CaRu2SiGe (I4mm) by r2SCAN meta-GGA => volume 17.5 Å³ per atom
ZrIn3 (I4/mmm) by PET-OMat-S (machine-learned potential) => formation energy -0.22 eV per atom
K2ZrTiO6 (P2/m), 2 + 2 superlattice by HSE06 hybrid DFT => density 3.894 g/cm³, mean distance to the nearest neighbour 1.967 Å, lattice constant a 7.022 Å, lattice constant b 4.074 Å, lattice constant c 9.524 Å, β of the conventional cell 101.3 °
Ba2CrWNi2As4 (C222), 1 + 1 superlattice by DFT (PBEsol) => magnetic moment 0.34 μB per atom
Ir2VTa (P4/mmm), 3/3 SL by r2SCAN meta-GGA => density of states within about 0.4 eV of the Fermi level 0.899 states/eV per atom
AuZn2 (Fm-3m) by HSE06 hybrid DFT => density of states within about 0.4 eV of the Fermi level 0.314 states/eV per atom
SnGaPtBaGe (Amm2), 2/2 SL by DFT (PBEsol) => volume 22.9 Å³ per atom
CuPt-ordered InGaAs2 (R3m) by CHGNet 0.3.0 (machine-learned potential) => volume 26.6 Å³ per atom
AgYMgLi (Pmm2), 4/4 SL by r2SCAN meta-GGA => volume 21.7 Å³ per atom
AuZnNi8Sc2 (P-4m2), 1/1 SL by mBEEF => density of states within about 0.4 eV of the Fermi level 0.744 states/eV per atom
CoW (Pmma) by OFR2 => calculated band gap 0.00 eV
Pd2Lu2Li2SiGe (R3m), 1/1 SL by DFT (PBEsol) (remark: doubtful) => static dielectric constant 25.9
FeWLa (Imma) by SevenNet-0 (machine-learned potential) => formation energy 0.16 eV per atom
Co6TiTa (I4mm), 1/1 SL by EAM (force field) => volume 12.5 Å³ per atom
CoTaZr (Fmmm) by EAM (force field) => shear modulus (Hill average) 52.65 GPa, Young's modulus (Hill average) 142.0 GPa, Poisson's ratio (Hill average) 0.349, longitudinal speed of sound in a polycrystal 4.573 km/s, transverse speed of sound in a polycrystal 2.204 km/s, elastic Debye temperature 287.4 K
CoLaSi3 (I4mm) by TASK => calculated band gap 0.00 eV
AlNi2 (I4/mcm) by HSE06 hybrid DFT => calculated band gap 0.00 eV
Mn6O (P-31m) by DFT (PBEsol) => formation energy -0.25 eV per atom
CrHfZrSe (Pmma), 2/2 SL by r2SCAN meta-GGA => density of states within about 0.4 eV of the Fermi level 0.614 states/eV per atom, spin polarisation near the Fermi level 9.65 %, largest spin moment on one atom 3.443 μB
SnAuCu (I4/mmm) by HSE06 hybrid DFT => density of states within about 0.4 eV of the Fermi level 0.255 states/eV per atom
NiCo2Zr2 (Immm) by r2SCAN meta-GGA => formation energy -0.22 eV per atom
InSmTe2 (R-3m) by DFT (PBEsol) => density of states within about 0.4 eV of the Fermi level 2.284 states/eV per atom, spin polarisation near the Fermi level 81.95 %, largest spin moment on one atom 5.394 μB
CuBaAs (Cmcm) by r2SCAN meta-GGA => volume 29.6 Å³ per atom
Co2PtCuO4 (P2/m), 1/1 SL by DFT (PBEsol) => volume 9.9 Å³ per atom
HgAgNi8Hf2 (Pmn21), 2/2 SL by DFT-LDA => density of states within about 0.4 eV of the Fermi level 0.723 states/eV per atom
NiNb (P4/mmm) by r2SCAN meta-GGA => formation energy -0.13 eV per atom; vs experiment: NiNb (phase not stated): formation enthalpy = -45.2 kJ/mol
Na4SiGeO6 (Cm), 1/1 SL by PBEsol+D3 => hole mass (harmonic mean over directions) 3.756 m_e
TaTeS3 (Ama2) by DFT (PBEsol) => density 5.279 g/cm³, mean distance to the nearest neighbour 2.472 Å, lattice constant a 6.391 Å, lattice constant b 8.586 Å, lattice constant c 9.279 Å, mean distance from S to its 3 nearest neighbours 2.515 Å
WMoB4 (R-3m), 2/2 SL by r2SCAN meta-GGA => formation energy -0.39 eV per atom
L12 Ir3Zr by r2SCAN meta-GGA => density of states within about 0.4 eV of the Fermi level 0.696 states/eV per atom
Cd2Zn2Mg2S4TeSe (Cm), 1/1 SL by LAK (remark: doubtful: it includes the strain energy of another functional's geometry) => formation energy -1.09 eV per atom
YCd5 (Cmmm) by DFT (PBEsol) => density of states within about 0.4 eV of the Fermi level 0.451 states/eV per atom